{"formula": "FeRhNi₆", "sg": "P4/mmm", "xc": "r²SCAN", "density of states within about 0.4 eV of the Fermi energy [states/eV per atom]": 0.971, "spin polarization around the Fermi energy [%]": -68.02, "maximum local spin moment [μ_B]": 3.205}
{"formula": "MnIr₃Al₂", "sg": "P4/mmm", "case": "neutral Vac_{Al}, 24-atom supercell", "xc": "r²SCAN", "density of states within about 0.4 eV of the Fermi energy [states/eV per atom]": 0.478, "spin polarization around the Fermi energy [%]": -4.83, "total magnetization of the cell [μ_B]": 0.391, "maximum local spin moment [μ_B]": 3.831}
{"formula": "Hf₆C₃O₂", "sg": "C2/m", "xc": "GGA-PBEsol", "density of states within about 0.4 eV of the Fermi energy [states/eV per atom]": 0.276, "Voigt–Reuss–Hill shear modulus [GPa]": 127.2, "Hill Young's modulus E_H [GPa]": 317.9, "ν (Hill average)": 0.250, "longitudinal wave velocity of the polycrystalline aggregate [km s⁻¹]": 5.355, "isotropic aggregate V_S [km s⁻¹]": 3.093}
{"formula": "Ca₂Cu₄ZnGa₃", "sg": "P-4m2", "case": "neutral Cu_{Ga} (5-fold site), 30-atom supercell", "xc": "HSE", "density of states within about 0.4 eV of the Fermi energy [states/eV per atom]": 0.383}
{"formula": "D0c Pt₃Al", "case": "Ru_{Al}, 1 in every 8 substituted", "xc": "GGA-PBEsol", "density of states within about 0.4 eV of the Fermi energy [states/eV per atom]": 0.712, "spin polarization around the Fermi energy [%]": 4.18, "total magnetization of the cell [μ_B]": 3.201, "maximum local spin moment [μ_B]": 1.640}
{"formula": "Ba₈Rh₃Ag", "sg": "R-3m", "xc": "r²SCAN+SOC", "density of states within about 0.4 eV of the Fermi energy [states/eV per atom]": 0.615}
{"formula": "TaNbC₂", "sg": "P4/nmm", "case": "Ti_{Nb}, 1 in every 8 substituted", "xc": "HSE", "density of states within about 0.4 eV of the Fermi energy [states/eV per atom]": 0.275}
{"formula": "LaPd₃Sn", "sg": "Imma", "xc": "HSE", "density of states within about 0.4 eV of the Fermi energy [states/eV per atom]": 0.359}
{"formula": "Sr₂Pt₃NiAl₄", "sg": "P-4m2", "case": "neutral Al_{Sr}, 30-atom supercell", "xc": "OFR2", "density of states within about 0.4 eV of the Fermi energy [states/eV per atom]": 0.527}
{"formula": "MgNi₂SbO₆", "sg": "R3", "case": "Cd_{Ni} (site 2 of 2), 1 in every 8 substituted", "xc": "r²SCAN", "density of states within about 0.4 eV of the Fermi energy [states/eV per atom]": 0.173, "spin polarization around the Fermi energy [%]": 99.35, "total magnetization of the cell [μ_B]": 10, "maximum local spin moment [μ_B]": 1.539}
{"formula": "Hf₂Zr₂TiN₅", "sg": "I4mm", "case": "neutral Vac_{Hf} (site 1 of 2), 50-atom supercell", "xc": "HSE03", "density of states within about 0.4 eV of the Fermi energy [states/eV per atom]": 0.288}
{"formula": "trigonal BaSi₂", "sg": "P-3m1", "case": "Ca_{Ba}, 16.7% Ca substitution", "xc": "HSE12s", "density of states within about 0.4 eV of the Fermi energy [states/eV per atom]": 0.199}
{"formula": "Ir₃RhAl₄", "sg": "I4/mmm", "case": "Ge_{Al}, 1 in every 16 substituted", "xc": "r²SCAN+SOC", "density of states within about 0.4 eV of the Fermi energy [states/eV per atom]": 0.381}
{"formula": "1T-TiTe2", "sg": "P-3m1", "case": "Sn substituting for Te, 1 in 18", "xc": "rVV10", "density of states within about 0.4 eV of the Fermi energy [states/eV per atom]": 0.647}
{"formula": "Ag₁₁CuSn₃Sb", "sg": "Pmm2", "case": "neutral Sb_{Sn} (next to 11 Ag and 1 Cu), 32-atom supercell", "xc": "DFT-LDA", "density of states within about 0.4 eV of the Fermi energy [states/eV per atom]": 0.258}
{"formula": "TaNb₅Ir₂", "sg": "P-4m2", "case": "Hf_{Nb} (site 2 of 2), 1 in every 20 substituted", "xc": "HISS", "density of states within about 0.4 eV of the Fermi energy [states/eV per atom]": 0.379}
{"formula": "BaMgAu", "sg": "P-6m2", "case": "Sr_{Ba}, 1 in every 8 substituted", "xc": "optB88-vdW", "density of states within about 0.4 eV of the Fermi energy [states/eV per atom]": 0.690}
{"formula": "Hf₁₀PtSb₅", "sg": "C2", "xc": "r²SCAN+SOC", "density of states within about 0.4 eV of the Fermi energy [states/eV per atom]": 0.591}
{"formula": "AuCu₅Sn₄", "sg": "P1", "case": "neutral Vac_{Cu} (next to 4 Cu and 6 Sn), 30-atom supercell", "xc": "GGA-PBEsol", "density of states within about 0.4 eV of the Fermi energy [states/eV per atom]": 0.334}
{"formula": "TiTaB₃", "sg": "Cmcm", "case": "neutral Vac_{Ta}, 50-atom supercell", "xc": "TM", "density of states within about 0.4 eV of the Fermi energy [states/eV per atom]": 0.216}
{"formula": "Zr₂Zn₃", "sg": "P4/mbm", "xc": "r²SCAN+SOC", "density of states within about 0.4 eV of the Fermi energy [states/eV per atom]": 0.431}
{"formula": "Ca₂Cu₆P₅", "sg": "I4/mmm", "case": "neutral Vac_{P} (site 1 of 3), 26-atom supercell", "xc": "r²SCAN", "density of states within about 0.4 eV of the Fermi energy [states/eV per atom]": 0.216}
{"formula": "Mn₈LiCo₁₅Si₈", "sg": "F-43m", "xc": "HSEsol", "density of states within about 0.4 eV of the Fermi energy [states/eV per atom]": 0.196, "spin polarization around the Fermi energy [%]": 53.79, "maximum local spin moment [μ_B]": 3.550}
{"formula": "FeSi", "sg": "Pm-3m", "case": "Sb_{Si}, 1 in every 16 substituted", "xc": "r²SCAN+SOC", "density of states within about 0.4 eV of the Fermi energy [states/eV per atom]": 0.652}
{"formula": "Sc4CoRu3C8", "sg": "I-42m", "xc": "HISS", "density of states within about 0.4 eV of the Fermi energy [states/eV per atom]": 0.293, "mixing energy relative to ScRuC₂ and ScCoC₂ in the P4/nmm structure [meV per atom]": 2.816}
{"formula": "Ti₄Ag₃AuZn₈", "sg": "I4/mmm", "xc": "r²SCAN", "density of states within about 0.4 eV of the Fermi energy [states/eV per atom]": 0.866}
{"formula": "Ni₂AgCu₃", "sg": "P4/mmm", "xc": "HSE", "density of states within about 0.4 eV of the Fermi energy [states/eV per atom]": 0.456}
{"formula": "Zr2MoGe6", "sg": "C222", "xc": "SCAN", "density of states within about 0.4 eV of the Fermi energy [states/eV per atom]": 0.307}
{"formula": "Ba₂Mg₃Si₄", "sg": "P-1", "xc": "r²SCAN", "density of states within about 0.4 eV of the Fermi energy [states/eV per atom]": 0.252}
{"formula": "Zr4Ta2Si5", "sg": "C2/m", "xc": "AM05", "density of states within about 0.4 eV of the Fermi energy [states/eV per atom]": 0.459}
{"formula": "Cu₂SnTe₃", "sg": "Cm", "case": "Au_{Cu}, 1 in every 10 substituted", "xc": "HSE", "density of states within about 0.4 eV of the Fermi energy [states/eV per atom]": 0.062}
{"formula": "BaSrZn₆In", "sg": "P3m1", "xc": "r²SCAN", "density of states within about 0.4 eV of the Fermi energy [states/eV per atom]": 0.455}